Task: estimate the DFT-r2SCAN result for the bcc W(110)/fcc Cu(111) interface with 7 O atoms/nm² (from bottom to top, interface supercell of 14:18 surface cells, strain no more than 1.3%, close-packed rows 6° off those of the crystal before) (remark: an idealized interface).
Answer: net areal charge of the O from Bader (QTAIM) partitioning -8.3 e/nm²

Task: estimate the DFT-r2SCAN result for the D022 Al3Nb(112) / 2.4 O atoms per nm² / D022 Al3Nb(112) junction (bottom-to-top order, close-packed directions parallel, both leads aligned) (remark: an idealized interface).
Answer: net areal charge of the O from Bader (QTAIM) partitioning -4.4 e/nm²

Task: estimate the DFT-r2SCAN result for the fcc Ir(001)/O (15.2 atoms/nm²)/fcc Ir(001) interface (bottom-up layer sequence, 0° between close-packed rows) (remark: an idealized interface; a lower structure may exist).
Answer: net areal charge of the O from Bader (QTAIM) partitioning -13.5 e/nm²

Task: estimate the DFT-r2SCAN result for the MnP-type NiSi(010) / 3.5 O atoms per nm² / MnP-type NiSi(010) junction (listed from the bottom up, close-packed rows parallel) (remark: an idealized interface; a lower structure may exist).
Answer: net areal charge of the O from Bader (QTAIM) partitioning -6.0 e/nm²

Q: What does DFT-r2SCAN give for the CsCl-type RuSi(110) / 3.3 O atoms per nm² / CsCl-type RuSi(110) junction (listed from the bottom up, close-packed rows parallel) (remark: an idealized interface; a lower structure may exist)?
A: The net areal charge of the O from Bader (QTAIM) partitioning is -5.3 e/nm².